Simulation summary

HfZrO₄ [Pc, No. 7], vacancy–tungsten defect pair (Vac(Zr)–W(Hf)), polar orthorhombic phase, Hf and Zr in alternate (001) planes, charge -3, spin 1/2, about C1 symmetry, nucleus: Zr with 7 O at 2.03 to 2.26 Å, 3.75 Å from the atom with the most spin by HSE (remark: not checked against measurements; the sign means little, as η is near 1) → e²qQ/h (⁹¹Zr) 32.6 MHz, electric field gradient asymmetry parameter 0.93
m-ZrO₂, tantalum–lanthanum defect pair (Ta(Zr)–La(Zr)), charge +1, spin 1/2, about C1 symmetry, nucleus: Zr with 7 O at 2.03 to 2.27 Å, 2.27 Å from the atom with the most spin by r2SCAN on HSE06 geometries (remark: not checked against measurements; a lower, rearranged state exists) → e²qQ/h (⁹¹Zr) -22.5 MHz
zircon-type ZrSiO₄, yttrium–lanthanum defect pair (Y(Zr)–La(Zr)), charge 0, spin 1, about C1 symmetry, nucleus: Zr with 8 O at 2.05 to 2.30 Å, 2.12 Å from the atom with the most spin by r2SCAN on HSE06 geometries (remark: the defect's images may have set the spin's place) → e²qQ/h (⁹¹Zr) -24.1 MHz, net spin within the atom's Voronoi cell -0.012 electrons
monoclinic HfO2 [P21/c], Ta on Hf's site next to Zr on Hf's site, charge -1, spin 1, about C1 symmetry, nucleus: Zr with 7 O at 2.06 to 2.29 Å, part of the defect, 3.33 Å from the atom with the most spin by r2SCAN on HSE06 geometries (remark: not checked against measurements) → e²qQ/h (⁹¹Zr) -15.7 MHz